First-principles data

formula & symmetry & system & theory & remark & result \\
\hline
amorphous indium gallium zinc oxide with an atomic ratio of In:Ga:Zn = 2:3:1 & - & Ga atom (bonded to 5 O; 3.55 Å from the defect) at an O vacancy (charge +2; the missing O was bonded to 1 In and 2 Ga; nearest metals Ga at 2.4 Å, In at 2.5 Å, Ga at 3.4 Å, In at 3.4 Å and Ga at 3.4 Å) & r2SCAN meta-GGA & such values missed their lab check; a learned potential made the glass; includes a lasting rearrangement of the glass; the sign means little, as η is near 1 & ⁷¹Ga QCC (C_Q) 12.7 MHz; EFG asymmetry parameter η 0.97 \\
β-Ga2O3 & C2/m, no. 12 & lithium replacing gallium complexed with aluminum replacing gallium, charge -1, spin 1/2, on the Ga site with 4 O at a mean 1.84 Å and the Ga site with 6 O at a mean 2.00 Å, about C1 symmetry, nucleus: Ga with 6 O at 1.92 to 2.09 Å, 2.01 Å from the atom with the most spin & PBEsol on HSE06 geometries & - & C_Q(⁶⁹Ga) 10.6 MHz; spin-up minus spin-down electron count in the atom's Voronoi cell -0.005 electrons \\
clean Ge(111)-(2×2) with adatoms & - & reaction SiCl4(g) → SiCl3* + Cl* (dissociative adsorption; SiCl3 goes to the Ge rest atom and Cl to the Ge adatom) at an adatom and the nearest rest atom (bare Ge and bare Ge), cell cross-section 1.66 nm² parallel to the surface & r2SCAN+rVV10 & this method missed its lab check on barriers & activation energy from the adsorbed state 0.59 eV; relative energy of the transition state (zero = separated reactants) 0.11 eV; reverse barrier 1.38 eV; maximum uphill energy along the reaction pathway, from any state to any later one 0.59 eV \\
pristine Ir(111) & - & band of the rock of CH2 bonded to C and Ir (mixed with the rock of CH3 bonded to C; 2 modes per cell) at the reacting site after the step ZnEt* → Zn* + Et* (earlier: ZnEt2 dissociates at its bond to Et), cell covering 1.0 square nanometres & r2SCAN+rVV10 & not checked against measurements; noisy force constants; the product may have lower forms & IR intensity per cell from the dynamic dipole normal to the surface 0.0 km/mol \\